monoclinic Cl1 F6 O2 Ru1 (space group P2/c, No. 13) by HSE06 => calculated smallest direct band-gap energy E_g,dir 2.94 eV
Ag2CuPdCl6 (space group P1) by r2SCAN+rVV10 => electron effective mass for density of states calculations 5.7 mₑ, N_C (300 K) 3.4e+20 cm^-3, spacing of the two lowest conduction bands in the spin channel of the CBM 0.67 eV, effective mass of a hole (m*_h) 6.4 mₑ, m_h* (DOS) 9.9 mₑ, 300 K effective density of valence-band states N_V 7.8e+20 cm^-3
rhombohedral La2 Rh5 Zn12 (space group R-3m, No. 166) by r2SCAN => maximum ρλ over the transport axes 24.2 ×10⁻¹⁶ Ω m²
orthorhombic Ca2 Ga1 Mn1 S5 (space group Cmc2₁, No. 36) by r2SCAN => 3d-projected electron count per Mn site in the occupied bands 5.3, centre of gravity of the occupied Mn 3d states with respect to the top of the valence band -3.16 eV, 4s-projected electron count per Ga site in the occupied bands 0.9, centre of gravity of the occupied Ga 4s states with respect to the top of the valence band -8.36 eV, 4p-projected electron count per Ga site in the occupied bands 1.7, 3p-projected electron count per S site in the occupied bands 5.0
tetragonal Ag2 Zr1 (space group I4/mmm, No. 139) by r2SCAN => calculated E_gap 0.0 eV
tetragonal Ca2 N1 Pt1 Rh1 (space group P4/mmm, No. 123) by r2SCAN => maximum ρλ over the transport axes 26.9 ×10⁻¹⁶ Ω m²
monoclinic Li4 O6 Rh1 Ti1 (space group C2, No. 5) by r2SCAN => hole mass 3° off the a-axis 2.2 mₑ, hole eff. mass (3° from ab-plane normal) 4.8 mₑ, m_h* (∥ b) 5.9 mₑ
cubic Ru1 Ta2 W1 (space group Fm-3m, No. 225) by r2SCAN => shear modulus 130 GPa, Young's modulus (Y) 335 GPa, Poisson's ratio 0.29, calculated density 16.6 g/cm^3, bulk modulus under hydrostatic loading 268 GPa, A^U 0.28
Zr4RuCu3 (space group P4/mmm) by r2SCAN => maximum ρλ over the transport axes 11.7 ×10⁻¹⁶ Ω m²
ZrRh2Ir (space group P4/mmm) by r2SCAN => mean atoms-in-molecules (AIM) basin volume for Zr 11.4 Å3, mean atoms-in-molecules (AIM) basin volume for Rh 15.8 Å3, mean atoms-in-molecules (AIM) basin volume for Ir 18.2 Å3
rhombohedral Br6 Li2 Rb1 Tl1 (space group R3, No. 146) by r2SCAN+rVV10 => ΔE_hull 54 meV per atom, energy of cohesion 2.82 eV atom⁻¹, calculated density 4.48 g/cm^3, formation enthalpy with spin-orbit coupling -1.281 eV atom⁻¹
cubic P6 Rh7 Sc4 (space group Im-3m, No. 229) by r2SCAN => wavelength of the dip in reflectivity 620 nm, dip reflectivity R_dip 43 %